Simulation summary

With r2SCAN meta-GGA, we obtain for orthorhombic Zn5Au2Mg (Immm, #71) a states at the Fermi level of 0.28 per eV per atom.
With r2SCAN+rVV10, we obtain for tetragonal La3Se2S (I4/mmm, #139) a states at the Fermi level of 0.61 per eV per atom.
With r2SCAN meta-GGA, we obtain for CrAgAl2 (P4/mmm) a states at the Fermi level of 0.24 per eV per atom.
With r2SCAN meta-GGA, we obtain for orthorhombic Zr5Sc (Cmmm, #65) a states at the Fermi level of 1.49 per eV per atom.
Calculations on hexagonal Ta2Hf (P6_3/mmc, #194) with r2SCAN meta-GGA yield a states at the Fermi level of 1.66 per eV per atom.
Calculations on monoclinic In2ZnLa8 (C2/m, #12) with r2SCAN meta-GGA yield a states at the Fermi level of 0.97 per eV per atom.
With r2SCAN meta-GGA, we obtain for monoclinic Mg4Y3S8 (C2/m, #12) a states at the Fermi level of 0.15 per eV per atom.
With r2SCAN meta-GGA, we obtain for orthorhombic RuW3V4 (Pmmm, #47) a states at the Fermi level of 0.43 per eV per atom.
Calculations on BaCa4Pd5 (P4/mmm) with r2SCAN meta-GGA yield a states at the Fermi level of 0.28 per eV per atom.
With r2SCAN meta-GGA, we obtain for cubic AlMn6Ge (Pm-3, #200) a states at the Fermi level of 0.56 per eV per atom.
Calculations on orthorhombic ZnPd2Ti (Pmmn, #59) with r2SCAN meta-GGA yield a states at the Fermi level of 0.55 per eV per atom.
Calculations on rhombohedral Pt6PdCa2SrB2 (R-3m, #166) with r2SCAN meta-GGA yield a states at the Fermi level of 0.20 per eV per atom.
With r2SCAN meta-GGA, we obtain for rhombohedral Pt6Ba2GeB (R-3m, #166) a states at the Fermi level of 0.24 per eV per atom.
Calculations on tetragonal RhTiSc (P4/nmm, #129) with r2SCAN meta-GGA yield a states at the Fermi level of 0.54 per eV per atom.
Calculations on TiV4Fe (C2/m) with r2SCAN meta-GGA yield a states at the Fermi level of 0.76 per eV per atom.
With r2SCAN meta-GGA, we obtain for cubic Ga12CoZr4 (Im-3m, #229) a states at the Fermi level of 0.38 per eV per atom.
Calculations on IrPd3Al4 (P4/mmm) with r2SCAN meta-GGA yield a states at the Fermi level of 0.28 per eV per atom.
With r2SCAN meta-GGA, we obtain for tetragonal BiPd2Hf (P4/mmm, #123) a states at the Fermi level of 0.34 per eV per atom.
Calculations on hexagonal GaCoV (P-62m, #189) with r2SCAN meta-GGA yield a states at the Fermi level of 0.40 per eV per atom.
With r2SCAN meta-GGA, we obtain for tetragonal MnMo3V4 (P4/mmm, #123) a states at the Fermi level of 0.59 per eV per atom.
Calculations on orthorhombic Mn2WB4 (Immm, #71) with r2SCAN meta-GGA yield a states at the Fermi level of 0.30 per eV per atom.
With r2SCAN meta-GGA, we obtain for tetragonal Cr2Zr (I4_1/amd, #141) a states at the Fermi level of 0.76 per eV per atom.
Calculations on tetragonal Pt2Nb5Ti (P-4m2, #115) with r2SCAN meta-GGA yield a states at the Fermi level of 0.81 per eV per atom.
With r2SCAN meta-GGA, we obtain for monoclinic InPt4B (C2/c, #15) a states at the Fermi level of 0.34 per eV per atom.
With r2SCAN meta-GGA, we obtain for CoNi5 (Cmmm) a states at the Fermi level of 0.95 per eV per atom.
With r2SCAN meta-GGA, we obtain for hexagonal Ag3Ca3Sb2As (P-62m, #189) a states at the Fermi level of 0.004 per eV per atom.
With r2SCAN meta-GGA, we obtain for C15 Ru2Np a states at the Fermi level of 0.96 per eV per atom.
With r2SCAN meta-GGA, we obtain for orthorhombic Sn5Rh3La2 (Ibam, #72) a states at the Fermi level of 0.48 per eV per atom.
With r2SCAN meta-GGA, we obtain for tetragonal PdPt7Ge2Bi2 (I4/mmm, #139) a states at the Fermi level of 0.50 per eV per atom.
With r2SCAN meta-GGA, we obtain for rhombohedral TaSc6O12 (R-3, #148) a states at the Fermi level of 0.43 per eV per atom.
Calculations on orthorhombic Pd4LaSb (Cmmm, #65) with r2SCAN meta-GGA yield a states at the Fermi level of 0.45 per eV per atom.
Calculations on tetragonal NiNdSb2 (P4/nmm, #129) with r2SCAN meta-GGA yield a states at the Fermi level of 0.57 per eV per atom.